Task: estimate the PET-OMat-S (machine-learned potential) result for Ba2SbSiAs [P21/m] (remark: without LO-TO splitting).
Answer: top zone-centre optical mode 356 cm^-1

Q: What does PET-OMat-S+D3(BJ) (machine-learned potential) give for GaAl<sub>2</sub>Cu<sub>3</sub>Se<sub>6</sub> [C2, #5]?
A: The lowest optical phonon frequency at Γ (imaginary shown as negative) is 37.56 cm^-1.

Q: What does DFT-PBEsol give for BiZr<sub>6</sub>Ti [P-3, #147]?
A: The mean density of states in a window of roughly ±0.4 eV centred on E<sub>F</sub> is 1.366 states/eV per atom and the energy relative to the ordered Pm-3 structure is -11.40 meV per atom.

Q: What does DFT (LDA) give for Al<sub>3</sub>In<sub>2</sub>P<sub>5</sub> [R3m, #160] (-1% biaxial strain in the (0001) plane)?
A: The m<sub>h</sub>* (harmonic average over directions) is 0.287 mₑ.

Q: What does r²SCAN+D3(BJ) give for NbW2S3Te3 [Cm]?
A: The minimum first-shell coordination distance d<sub>min</sub> of S is 2.380 Å and the longest S–neighbour distance in the first coordination sphere is 2.447 Å.

Task: estimate the DFT-HSE06 result for Mg<sub>3</sub>CdBe<sub>3</sub>S<sub>7</sub> [R3m, #160].
Answer: calculated energy band gap 3.3 eV

Task: estimate the DFT-HSE06 result for Ag3NpO4 [Fmmm].
Answer: magnetic moment per atom 0.2 μ_B/atom

Task: estimate the DFT (LDA) result for SrCo2SiGe [I4mm].
Answer: mean density of states in a window of roughly ±0.2 eV centred on E<sub>F</sub> 0.468 states/eV per atom

Task: estimate the HSE06+D3 result for C<sub>10</sub>H<sub>6</sub>Br<sub>2</sub>N<sub>2</sub>O<sub>4</sub> [P-1, #2].
Answer: atomic volume 13 Å3/atom

Task: estimate the optB88-vdW result for GaIn<sub>4</sub>P<sub>2</sub>Sb<sub>3</sub> [C2, #5] (remark: doubtful: it includes the strain energy of another functional's geometry).
Answer: E<sub>form</sub> 0.1 eV/atom

Task: estimate the MS0 result for Ta3VMoC5 [Cm] (remark: doubtful: it includes the strain energy of another functional's geometry).
Answer: E<sub>form</sub> -0.3 eV/atom

Q: What does DFT-r2SCAN give for VNb<sub>3</sub>As<sub>4</sub>Te<sub>4</sub> [C2, #5]?
A: The mean density of states in a window of roughly ±0.4 eV centred on E<sub>F</sub> is 0.455 states/eV per atom, the spin polarization near E<sub>F</sub> is 27.00 % and the maximum spin magnetic moment on a single atom is 2.043 μB.